Calculated properties

wurtzite ZnS in P63mc, -2% uniaxial strain along [0001]; HSE06@PBE; calculated smallest direct gap 3.541 eV [experiment: unstrained ZnS (2H, P63mc): band gap 3.91 eV (2 K, gap at Gamma)]